isolated argon atom on freestanding graphene with a one-ring, six-atom nanopore whose 6 rim carbons are replaced by oxygen by HSE06-D3(BJ) on r2SCAN+rVV10 geometries (remark: r2SCAN+rVV10 missed its lab check on the few such cases measured) → adsorption energy (in its physisorption well, negative if bound) -0.109 eV
atomic boron on Al(111), B coverage 2.0 atoms/nm², lowest-energy site by BEEF-vdW on rescaled rev-vdW-DF2 geometries (remark: the same calculation in rev-vdW-DF2 missed its lab check on pure metals; a whole plane shifted sideways, so it may depend on the slab's size) → adsorption energy (B taken from gaseous BH3 minus 3/2 H2, negative if exothermic) 0.52 eV
AlMe2Cl adsorbed on bare α-Al2O3(0001), 0.73 intact molecules per nm² by RPBE-D3//r2SCAN+rVV10 (remark: not checked against measurements) → adsorption energy (against half a free [AlMe2Cl]2 molecule) -3.31 eV
AlCl3 adsorbed on GaN(0001), with H on three in four of the top Ga atoms, 0.95 intact molecules per nm² by r2SCAN+rVV10 (remark: not checked against measurements; partly dissociated, with a bond stretched by over 18%; the slab has an unscreened polarization field; a bond of the surface opens) → adsorption energy (against half a free Al2Cl6 molecule) -1.63 eV
atomic hydrogen on Rh(110), H coverage 1.6 atoms/nm², lowest-energy site by r2SCAN+rVV10 on rescaled rev-vdW-DF2 geometries (remark: the same calculation in rev-vdW-DF2 missed its lab check on pure metals) → adsorption energy (H taken from gaseous ½ H2, negative if exothermic) -0.49 eV
clean p(2×2) Ge(100) with tilted (buckled) surface dimers and adsorbed AlCl3, 0.78 intact molecules per nm² by HSE06-D3//r2SCAN+rVV10 (remark: the same calculation in r2SCAN+rVV10 missed its lab check) → adsorption energy (against half a free Al2Cl6 molecule) -1.24 eV
AlCl3 on OH-terminated hexagonal La2O3(0001) with 10.0 OH per square nanometre, 0.83 intact molecules per nm² by r2SCAN+rVV10 (remark: not checked against measurements; partly dissociated, with a bond stretched by over 18%; one of several forms of this termination; the surface is metastable, as it has a lower form; a bond of the surface opens) → adsorption energy (against half a free Al2Cl6 molecule) -3.35 eV
atomic Cl on the Al-terminated θ-CuAl2(001) surface, Cl coverage 1.4 atoms/nm², lowest-energy site by BEEF-vdW on rescaled rev-vdW-DF2 geometries (remark: the same calculation in rev-vdW-DF2 missed its lab check on pure metals) → adsorption energy (Cl taken from gaseous HCl minus ½ H2, negative if exothermic) -1.56 eV